formula  symmetry  system  method  remark  result  experimental value
Al5CuNbTi  P4/mmm, #123  -  HSE06  -  calculated band gap 0.00 eV  -
Ti4GaGeN2  P-6m2  -  SOGGA11  -  energy of formation -1.25 eV/atom  -
YCuOSe  P4/nmm  -  revPBE0  -  calculated band gap 3.19 eV  optical gap 2.58 eV (tetragonal, powder, direct, diffuse reflection)
As3Cs2K2Mg4Sb  I4mm, #107  -  GGA-PBEsol  doubtful  static permittivity 12.7  -
rock-salt TeZn  Fm-3m, #225  -  r²SCAN  -  density of states within about 0.2 eV of the Fermi level 0.467 states/eV per atom; mean Fermi velocity 6.143 10⁵ m/s  -
Nb4S3Te5  Cm, #8  -  rVV10  -  bulk modulus 35 GPa  -
Al3GaN3P  Amm2, #38  at 5 GPa  GGA-PBEsol  -  volume 12.4 Å³/atom  -
Cd2Mn2SeTe3  P3m1, #156  on the lattice of Cd2Zn2SeTe3  PET-OMat-S (machine-learned potential)  without LO-TO splitting  top optical phonon 201 cm-1  -